DFT results

Compound & System & Theory & Remark & Energy of the pre-reaction complex relative to the gas-phase molecule and the bare glass [eV] \\
\hline
hydrogenated amorphous silicon carbonitride (a-SiCN:H, 39 at.% H, Si$_{36}$N$_{22}$C$_{28}$H$_{54}$ cell) & reaction Si-CH3 + H2 → Si-H + CH4 of one molecule with one Si-CH3 bond, site selected as typical, Si–C distance 1.87 Å, first shell of 2 N and 2 C for the attacked Si, 3 H and 1 Si for the leaving C, Si–C–neighbor angles 107°, 111°, 115° & r2SCAN on r2SCAN+rVV10 geometries & not checked against measurements; the glass is a bond-switching model & 0.00 \\